With r2SCAN+rVV10, we obtain for the band of the Hf-O stretch of OH bonded to Hf (the highest in wavenumber of 3 such; one mode per cell) at the reacting site after the step O-Hf(C5H5)(OH)2* + H2O → O-Hf(OH)3* + CpH (earlier: HfCp(NMe2)3 binds at O-H and loses NMe2 as HNMe2, then H2O replaces the grafted group's NMe2 with OH, releasing HNMe2 (twice)) on α-cristobalite SiO2(101) with 4.9 single silanols per nm² (1.6 nm² cell) (remark: the product may have lower forms; less sure, as it couples to atoms that were held) a weight of the assigned motion in the band of 79 %. Calculations on vacant O site near the junction of GeO2 with the (001) surface of Ge (0.6 Å into the amorphous GeO2 from interface 1, total charge 0, reaction: among the atoms of Ge-Ge + NH3, a step that breaks N-H and forms Ge-H) with RPBE (remark: one path at one site in one model; a more direct path may be much lower; an end point may not be fully relaxed; not checked against measurements) yield an energy of the transition state relative to the final state of 0.23 eV. With ωB97M-V/SMD//B3LYP-D4, we obtain for the fourth transition state in the aqueous cleavage of the Ge-O bond of Ge(OH)F2-OGe(OH)3 (a cluster model of GeO2) by HF2⁻ (3 further explicit waters, etchant at 1 mol/L, associative path; at this point: Ge-F forms and H transfer) a Ge-O WBO (bond to leaving group) of 0.70, a charge of the central Ge in Knizia's intrinsic atomic orbital scheme of 1.82 e, an intrinsic atomic orbital (IAO) charge of the departing oxygen of -0.94 e and a WBI(Ge–F, forming) of 0.11. Calculations on a complex of O-site N and Mg-site Li in periclase (magnesium oxide) (charge 0, S = 1, approximately C2v symmetry) with HSE06 (remark: such values missed their lab check; not corrected for spin contamination; values under 150 MHz may be the supercell's) yield an electron spin dipole-dipole part of the fine-structure parameter D of 40127 MHz and a spin-spin ZFS parameter abs(E_SS) of 139 MHz. With r2SCAN ΔSCF on r2SCAN+rVV10 geometries, we obtain for a surface Al atom (bonded to 3 O, and to S of the adsorbate; 0.5 Å above the adsorbate-free surface's top heavy atom) beside intact adsorbed COS on bare α-Al2O3(0001) (coverage 0.73 per nm²) (remark: its lab check passed, but had no case like this) an Al 2p3/2 core-level shift with respect to the substrate line of 0.49 eV, an initial-state contribution to the substrate-referenced aluminum 2p3/2 binding-energy shift of 0.29 eV and a screening component of the substrate-referenced aluminum 2p3/2 binding-energy shift of 0.20 eV. Calculations on intragranular diffusion of Sc in bulk Rh with r²SCAN (remark: this method missed its lab check) yield a vacancy-mediated migration barrier of substitutional Sc on Rh sites, as an Sc–vacancy pair of 1.83 eV. Calculations on a Ga atom (bonded to 4 O; to 5 O without the defect; 3.93 Å from the defect) at an O vacancy with one H 2.3 Å away (charge -1; as H on metal; the missing O was bonded to 3 In and 1 Ga; the metals nearest to the vacant site are In at 1.9 Å, In at 1.9 Å, Ga at 2.1 Å, In at 2.6 Å and Ga at 3.6 Å) in amorphous InGaZnO4 with r²SCAN (remark: not checked against measurements; a learned potential made the glass; it may ionize in a larger cell; metals trap two of the electrons, and in HSE06 such forms are almost never as stable as charge +1; without the cell's charged background, about 0.2 eV higher per unit of positive charge; with the core hole its sign may differ) yield an initial-state chemical shift of the Ga 1s binding energy from its mean in the defect-free film of -0.42 eV and an initial-state Ga 1s core-level binding energy shift relative to the same atom in the defect-free structure of -0.30 eV. With r2SCAN+rVV10, we obtain for the etch step ClF3(g) → ClF2 (on 3 La) + F (on 3 La), with the surface's La-O, La-O, La-O and O-O formed, and La-O parted (ClF3 breaking its Cl-F bond) on h-La2O3(0001), bare (1.20 nm² slab model) (remark: not checked against measurements; other bonds change too) an E(product) − E(separated reactants) of -4.51 eV. Calculations on a C atom (in C5H7O2; bonded to H and 2 C) of reacted acetylacetone (enol) (split into C5H7O2 (on Ti) and H (on O)) on clean rutile-TiO2(110) slab (θ = 0.87 nm⁻²) with r2SCAN ΔSCF on r2SCAN+rVV10 geometries (remark: not checked against measurements; other products may be lower) yield a ΔE_B(C 1s) relative to gas-phase acacH (C bonded to H and 2 C) of -0.07 eV, an initial-state part of the C 1s shift (relative to C bonded to H and 2 C in gaseous Hacac) of 1.49 eV and a final-state (screening) part of the C 1s shift (relative to C bonded to H and 2 C in gaseous Hacac) of -1.56 eV. With RPBE on rescaled r2SCAN geometries, we obtain for a free-standing (0001) slab, 4.02 nm thick, of rhenium [P63/mmc, no. 194] (thickness of 18 atomic planes) (remark: a lower magnetic state may have been missed) a density of states at the Fermi level of 0.719 states/(eV atom). Calculations on an O atom (bonded to 3 Ga; 2.76 Å from the defect) at interstitial H (charge +1; as a hydroxyl; nearest metals Ga at 2.4 Å, Zn at 2.5 Å, Zn at 2.6 Å, Zn at 2.8 Å and Ga at 2.9 Å) in amorphous Ga-Zn-O with Ga:Zn = 1:2 with HSE06 on r2SCAN geometries (remark: such values missed their lab check; a learned potential made the glass; includes a lasting rearrangement of the glass) yield a ¹⁷O NMR quadrupolar coupling parameter C_Q of 5.81 MHz. With optB88-vdW//rev-vdW-DF2, we obtain for MoCl5 at Si-terminated MoSi2(112) (tetragonal polymorph) precovered by 6.5 CH3 per nm² (lateral cell area: 1.24 nm²) (remark: the same calculation in rev-vdW-DF2 missed its lab check on clean surfaces; the surface itself rearranges; includes a transfer of charge that depends on the cell, and is probably overstated; it may split as it lands; the layer has a lower arrangement that the search missed; may include a further rebuilding of the surface) an E_ad (negative = bound) of -1.44 eV. With RPBE on rescaled r2SCAN geometries, we obtain for C trapped at a vacancy of N in WN [Pm-3m] (C next to 4 W, including the vacancy's formation, C taken from CH4 with release of H2, removed N referred to the pure element) (remark: not checked against measurements) a dissolution energy neglecting zero-point vibrations of 3.04 eV and a solution energy E_sol with r²SCAN ZPE of 2.52 eV. Calculations on the reaction Ru(PhEt)(chd)* → Ru(cyclo[CH2CHCHCHCHCH])(PhEt)* + H* on Ru(10-15) precovered with 1.2 PhEt per nm² (1.69 nm² cell, PhEt: ethylbenzene, chd: 1,3-cyclohexadiene) with harmonic transition-state theory on rev-vdW-DF2 (remark: this method missed its lab check on clean surfaces' barriers; an adsorbate's ring lies on the surface, and has nearly left its metal; may be too fast, as any rise to the separated fragments isn't counted) yield a log10(k_f/s⁻¹) at 200 °C of 10.3, a log10(k_f/s⁻¹) at 300 °C of 10.8 and a log10(k_f/s⁻¹) at 400 °C of 11.2. With r²SCAN, we obtain for an O atom (bonded to 1 In, 1 Ga and 2 Zn; 2.53 Å from the defect) at interstitial H (charge -1; as H on metal; nearest metals In at 1.8 Å, Zn at 1.9 Å, Ga at 2.3 Å, In at 2.6 Å and In at 3.5 Å) in amorphous In-Ga-Zn-O (In:Ga:Zn = 2:3:1) (remark: not checked against measurements; a learned potential made the glass; usually not the lowest form at this charge; includes a lasting rearrangement of the glass; without the cell's charged background, about 0.2 eV higher per unit of positive charge; with the core hole its sign may differ) an initial-state chemical shift of the O 1s binding energy from its mean in the defect-free film of 0.26 eV and an initial-state O 1s core-level binding energy shift relative to the same atom in the defect-free structure of -0.43 eV. With LAK on r2SCAN geometries, we obtain for an O atom (bonded to 3 In and 1 Ga; to 3 In without the defect; 3.43 Å from the defect) at interstitial H (charge -1; as a hydroxyl; nearest metals Zn at 2.4 Å, Zn at 2.7 Å, In at 2.7 Å, In at 2.9 Å and In at 2.9 Å) in amorphous In-Ga-Zn oxide (In:Ga:Zn = 3:1:1) (remark: such values missed their lab check; a learned potential made the glass; metals trap two of the electrons, and in HSE06 such forms are almost never as stable as charge +1; includes a lasting rearrangement of the glass) a ¹⁷O NMR quadrupolar coupling parameter C_Q of 2.62 MHz. With rev-vdW-DF2, we obtain for SiH3N(CH3)2 adsorbed on Ni-terminated δ-Ni2Si(100) (axes b < a < c) precovered with 2.9 CH2CHCH2 per nm² (1.05 nm² cell) (remark: the layer rearranges into a higher form than its reference, and a lower one may exist; it may split as it lands) a shortest interfacial Si–Ni bond, adsorbate Si to surface Ni of 2.28 Å, a shortest interfacial H–Ni bond, adsorbate H to surface Ni of 1.56 Å, a d(C–N) in the adsorbate of 1.46 Å, a d(N–Si) in the adsorbate of 1.75 Å and a d_max(Si-H) within the adsorbate of 1.76 Å. With HSE06, we obtain for interstitial O near the a-HfO2/a-InGaZn4O7 interface (inside the amorphous HfO2 film, 2.4 Å off interface 1, +2 state bonded to 3 hafnium and 1 oxygen, -2 state bonded to 4 hafnium) (remark: one site in one model; the defect moves or rebonds away from this site) a total spin moment in charge state 0 of 0.00 μ_B, an O–Hf bond length, the shortest bond of the O atom, in charge state 0 of 2.070 Å and a partial charge of the oxygen atom from intrinsic atomic orbitals, charge state 0 of -0.79 e. With r²SCAN, we obtain for Mn at the Ir(111)/TiN(001) coincidence interface (solute coverage 1 atom per 1.02 nm², 16:11 coincidence cell, 4.3° rotation, TiN strained 3.6% and 0.3%) (remark: this method missed its lab check; an idealized interface, with no sites tried inside the TiN) a Rice-Wang strengthening energy per solute atom (positive = strengthening, negative = embrittling), solute remaining on the TiN surface of 2.97 eV and a change in ideal work of separation per unit area on solute segregation, solute remaining on the TiN surface of 0.46 J/m^2. Calculations on a free-standing (101)-oriented anatase TiO2 film (I41/amd, 6 cation layers thick) (2 × 1 lateral supercell, no passivation, Al_Ti ×2 and V_O ×1 per 39 Å² cell, dopants in the mid-slab layers) with LDA on r2SCAN+rVV10 geometries (remark: not checked against measurements) yield a solution energy (taking up corundum and giving off rutile TiO2) of 0.991 eV per Al and an absolute value of the change in the vacuum potential jump on dopant incorporation of 0.15 eV. Calculations on an O atom (bonded to 2 Si at 1.65 to 1.86 Å, 1 La at 2.46 Å and 1 Hf at 2.58 Å; bonded to the added La; 0.5 Å into the amorphous SiO2 from the interface) at an O vacancy with 2 La in place of Hf and Zr beside it (charge -2; 0.8 Å into the orthorhombic Hf0.5Zr0.5O2 from the interface) in a stack of orthorhombic-phase (100) Hf0.5Zr0.5O2 on top of a-SiO2 with HSE06 ΔSCF (remark: atoms' shifts narrowly missed their lab check; one small model of the interface; the alloy is an ordered stand-in; includes this model's interface dipole) yield a ΔBE O 1s vs. the mean reference line in pristine orthorhombic Hf0.5Zr0.5O2 of 0.84 eV. With HSE06, we obtain for a Ge atom (bonded to 2 Si at 2.35 Å, 1 P at 2.35 Å and 1 Ge at 2.45 Å; bonded to the added P; 1.8 Å into the Si0.75Ge0.25 from the Si0.75Ge0.25/SiO2 interface at the channel's lower face) at a Si dangling bond (backed by two Ge and one Si) with P in place of the Si (charge 0; 0.5 Å into the Si0.75Ge0.25 from the Si0.75Ge0.25/SiO2 interface at the channel's lower face) in a stack of Si0.75Ge0.25(001) channel strained to Si with HfO2/SiO2 as gate dielectric (remark: one small model of the interface; the alloy is an ordered stand-in) an IAO-derived net atomic charge q(Ge) in the ground state of -0.05 e. Calculations on a surface Ga atom (bonded to 3 O, and to O of the adsorbate; 0.4 Å below the adsorbate-free surface's top heavy atom) beside intact adsorbed acetic acid on bare (010) β-Ga2O3 (θ = 0.73 nm⁻²) with HSE06 ΔSCF on r2SCAN+rVV10 geometries (remark: its lab check passed, but had no case like this; the surface is metastable, as it has a lower form; at best metastable, as a reacted form is lower; a bond of the surface opens) yield a Ga 2p3/2 core-level shift with respect to the substrate line of 0.23 eV. Calculations on the first transition state in the aqueous cleavage of the Si-O bond of Si(OH)3-OPO(OH)2 (a cluster model of phosphosilicate glass) by HF with HCl (3 further explicit waters, etchant at 1 mol/L, its parts already together, associative path; at this point: Si-F forms and H transfer) with ωB97M-V/SMD//B3LYP-D4 yield a Si-O WBO (bond to leaving group) of 0.62, a charge of the central Si in Knizia's intrinsic atomic orbital scheme of 1.93 e, an intrinsic atomic orbital (IAO) charge of the departing oxygen of -0.97 e and a WBI(Si–F, forming) of 0.24. With r2SCAN ΔSCF on r2SCAN+rVV10 geometries, we obtain for a surface Hf atom (bonded to 5 F and 2 O; 1.7 Å below the adsorbate-free surface's top heavy atom) beside reacted XeF2 (split into Xe (with no bond to the surface) and 2 × F (on Hf)) on amorphous HfO2 surface with F at an areal density of 6.7 atoms/nm² (θ = 0.84 nm⁻²) (remark: its lab check passed, but had no case like this; one small patch, and a learned potential made the glass; the surface is metastable, as it has a lower form; other products may be lower; less sure for a transition metal in a compound) a Hf 4f7/2 core-level shift with respect to the substrate line of 2.14 eV, an initial-state contribution to the substrate-referenced hafnium 4f7/2 binding-energy shift of 1.41 eV and a screening component of the substrate-referenced hafnium 4f7/2 binding-energy shift of 0.73 eV. Calculations on W diffusion along the coincidence interface of Rh(111) with Ta-terminated WC-type TaN(0001) (matched at 16:13 surface cells, rotated by 13.9°, TaN strained by 1.5% and 1.5%) with GGA-PBEsol (remark: the same calculation in r2SCAN missed its lab check; an idealized interface; metastable, as the host can rebuild around the defect) yield a solute segregation energy from the preferred site in bulk rhodium (negative for binding) of 0.17 eV. With r2SCAN on r2SCAN+rVV10 geometries, we obtain for the adsorbed product of the step BH3 → BH2* + H* on bare Al(111) (coverage 0.91 per nm²) (remark: the product may have lower forms) a WF after adsorption of 4.16 eV. With r²SCAN, we obtain for a complex of a Si monovacancy and Si-site Ga in 4H-silicon carbide [P63mc, no. 186] (Si(h)–Si(h) pair, M = 1 μB (q = 0), M = 2 μB (q = -1), metastable at q = -1) (remark: the same atoms are lower as another defect; may be a broken-symmetry spin state; the spin is unsure; the pair isn't bound at some charges; such barriers missed their lab check, and real ones can be far lower) a hole capture barrier E_b (classical, CCD, initial charge state q = -1) of 0.09 eV and a Marcus hole-capture barrier, q = -1 of 0.06 eV. With r2SCAN with semicore states, we obtain for an In atom (bonded to 5 O at 2.04 to 2.26 Å) (the higher in coupling of 2 such) in amorphous In-Ga-O with In:Ga = 1:1 (defect-free quenched configuration #6) (remark: such values missed their lab check, which had only other elements; a learned potential made the glass; the sign means little, as η is near 1) an indium-115 quadrupolar coupling C_Q of 245 MHz. Calculations on an O atom (bonded to 3 In; 3.65 Å from the defect) at interstitial H (charge +1; as a hydroxyl; nearest metals In at 2.6 Å, Zn at 2.7 Å, In at 2.8 Å, In at 2.8 Å and Ga at 2.9 Å) in amorphous In-Ga-Zn-O (In:Ga:Zn = 5:1:6) with r²SCAN (remark: such values missed their lab check; a learned potential made the glass) yield a ¹⁷O NMR quadrupolar coupling parameter C_Q of 5.00 MHz and an asymmetry parameter η of the electric field gradient tensor of 0.37. Calculations on near-interface oxygen vacancy in a-La2O3/a-SiO2 (depth 2.9 Å from interface 2 into amorphous La2O3, site bonded to 4 La, E_F at VBM(a-La2O3), relative to gas-phase O2 molecules) with HSE06 (remark: one site in one model; includes a wider rearrangement of the stack; not converged with the cell's size; not checked against measurements) yield a formation energy for a defect charge of 0 of 6.23 eV. Calculations on a shorted capacitor of polar (Pca21) Hf0.5Zr0.5O2 (001) between Mo(110) electrodes (8 cation planes thick, ordered alloy, bcc Mo strained to fit the film, abrupt single-domain model, polarization counted from cubic fluorite, with Hf in place of all the outermost cations at its top interface, at the bottom electrode) with r2SCAN+rVV10 (remark: this method missed its lab check; includes any change in the interface's bonding) yield a Φ_n(P away from electrode) − Φ_n(P toward electrode) of -0.07 eV and an effective screening length λ_eff of -0.006 Å.